Simulation summary

| compound | space group | functional | volume per atom [A^3/atom] |
|---|---|---|---|
| Rb2ZnGeS4 | I-42m | HSE06 | 25.8 |